Computed values

ωB97M-V/C-PCM//B3LYP-D4 gives aqueous-phase Sc–O bond breaking by the HF2⁻ anion in scandium silicate modeled by the Sc(OH)2(H2O)-OSi(OH)3 cluster (3 extra explicit H2O, [etchant] = 1 M, incoming ligand coordinates to the metal first) (remark: this method missed its lab check; includes the metal's uptake of water; the metal may hold too few waters; forms with a further bridge, which can be much lower, were left out) a Gibbs energy of the third intermediate relative to the separated reactants (with the bond whole and a new group other than water on the metal, 25 °C) of -108.4 kJ/mol, a Gibbs energy of the fourth transition state relative to the separated reactants (Sc-O breaks, 25 °C) of -90.2 kJ/mol and a Gibbs energy of the product complex relative to the separated reactants (25 °C) of -113.7 kJ/mol.
ωB97M-V/C-PCM//B3LYP-D4 gives the aqueous cleavage of the Si-O bond of the silicon oxynitride cluster model Si(NH2)3-OSiH3 by HF2⁻ with NH4⁺ (associative mechanism, 3 additional explicit waters, preformed etchant complex at 1 mol/L) (remark: this method missed its lab check) a Gibbs energy of the third intermediate relative to the separated reactants (adduct, 25 °C) of -28.5 kJ/mol, a Gibbs energy of the fourth transition state relative to the separated reactants (Si-O breaks and H transfer, 25 °C) of 22.6 kJ/mol and a Gibbs energy of the product complex relative to the separated reactants (25 °C) of -23.5 kJ/mol.
PBE0-D3(BJ)/SMD//B3LYP-D4 gives the aqueous cleavage of the Si-N bond of Si(NH2)2(OH)-NHSiH3 (a cluster model of silicon nitride) by NH2OH (by its O) (3 further explicit waters, etchant at 1 mol/L, associative path) (remark: this method missed its lab check) a Gibbs energy of the third intermediate relative to the separated reactants (adduct, 25 °C) of 43.6 kJ/mol.
PBE0-D3(BJ)/SMD//B3LYP-D4 predicts that aqueous Si–O hydrolysis (cluster: SiF3-OSi(OSiH3)3, model for: SiO2, reagent: H2O, assisting species: H3PO4) (microsolvated by 3 extra waters, 1 mol/L etchant, associative route) (remark: this method missed its lab check; a structure keeps a stray imaginary mode) has a Gibbs energy of the third intermediate relative to the separated reactants (adduct, 25 °C) of 30.1 kJ/mol.